First-principles data

Ta segregated at the Σ5 (310)[001] symmetric tilt grain boundary in bcc Mo, area per solute atom of 0.78 nm²; r²SCAN (remark: not checked against measurements); free-surface segregation energy from a substitutional site in bulk Mo (negative if bound) (solute left where the cleavage finds it): 0.15 eV